Computed values

r²SCAN gives W solute at the Σ5(001) twist GB in bcc Mo (on Mo sites, solute coverage 1.01 atoms/nm²) (remark: the solute's site lies off the boundary plane) a shortest W-Mo contact of 2.69 Å, a net Bader charge of the W solute atom of -0.16 e and a grain boundary expansion relative to the clean boundary, measured along the boundary normal of 0.00 Å.